When Ti₂FePtSb₂ [I-42d] (temperature: 600 K) is calculated with r²SCAN, the median phonon mean free path for heat conduction is 40 nm, the median speed of heat-carrying phonons is 2.6 km/s and the median phonon scattering time for heat-carrying modes is 13 ps.
We ran r²SCAN on Ca₂MnWN₄ [Pmn2₁] and found that its calcium phonon band centre is 225 cm-1, its manganese phonon band centre is 184 cm-1, its tungsten phonon band centre is 192 cm-1 and its nitrogen phonon band centre is 502 cm-1.
When BaSi7N10 [Pc] is calculated with r²SCAN (remark: signs depend on the cell's orientation), the piezoelectric coefficient d11 is -0.7 pC/N, the piezoelectric coefficient d12 is 0.9 pC/N, the piezoelectric coefficient d13 is -0.2 pC/N, the piezoelectric coefficient d15 is -1.2 pC/N, the piezoelectric coefficient d24 is 0.6 pC/N and the piezoelectric coefficient d26 is -0.4 pC/N.
We ran r2SCAN + SOC on p-type conduction in Li₃DySb₂ [P-3m1] (remark: The undoped crystal's own electrons and holes change the coefficient by 10 μV/K or more up to 10¹⁹ per cm³ at 300 K, up to 10²⁰ at 600 K and up to 10²⁰ at 900 K, and the second set's often at heavier doping and lower temperature too. Those values, of which some even have their sign reversed, hang on the overlap, and on giving electrons and holes the same relaxation time. r2SCAN can close a real gap. In the DFT code and without spin-orbit coupling, HSE06 gives these bands a gap of 0.12 eV) and found that its thermoelectric power at 600 K and a carrier density of 1e+18 cm⁻³ is -33 μV/K, its thermoelectric power at 600 K and a carrier density of 1e+19 cm⁻³ is -19 μV/K and its thermoelectric power at 600 K and a carrier density of 1e+20 cm⁻³ is 69 μV/K.
When Zn3ScAlO6 [R3m] (at 600 K) is calculated with r²SCAN, the κL ∥ a (within one 100 nm grain) is 8.9 W m-1 K-1, the lattice thermal conductivity along the b axis within a single 100 nm grain is 8.9 W m-1 K-1 and the lattice thermal conductivity along the c axis within a single 100 nm grain is 2.7 W m-1 K-1.
When SrBON [P2₁/c] (temperature: 600 K) is calculated with r²SCAN, the phononic part of the thermal conductivity for heat flow along the crystallographic a axis is 1.3 W m-1 K-1, the LTC along the b-axis is 1.7 W m-1 K-1 and the c-axis lattice thermal conductivity is 1.1 W m-1 K-1.
We ran r2SCAN + SOC on electrons in Li2BaMg2Si2 [R-3m] (remark: The undoped crystal's own electrons and holes change the coefficient by 10 μV/K or more up to 10²⁰ per cm³ at 300 K, up to 10²⁰ at 600 K and up to 10²⁰ at 900 K, and the second set's often at heavier doping and lower temperature too. Those values hang on the overlap, and on giving electrons and holes the same relaxation time. r2SCAN can close a real gap. HSE06 gives these bands no gap) and found that its thermoelectric power at 600 K and a carrier density of 1e+18 cm⁻³ is -27 μV/K, its thermoelectric power at 600 K and a carrier density of 1e+19 cm⁻³ is -30 μV/K, its thermoelectric power at 600 K and a carrier density of 1e+20 cm⁻³ is -62 μV/K and its thermoelectric power at 600 K and a carrier density of 1e+21 cm⁻³ is -57 μV/K.
We ran r2SCAN+U and HSE06 on NaFe₂(HPO₄)(PO₄) [P-1] and found that its electronic contribution to the dielectric constant is 2.49, its ε0 − ε∞ is 4.14, its refractive index is 1.58, its birefringence is 0.051, its R (below Eg) is 0.050 and its electronic part of the polarisability (αel) is 14.6 Å³ per formula unit.